1. orthorhombic Ba2Pd4Al3 in Cmce: r2SCAN absorption of a small sphere in water (400 to 700 nm) 22 μm²/μm³, absorption of a small sphere in water (700 to 1350 nm) 6.1 μm²/μm³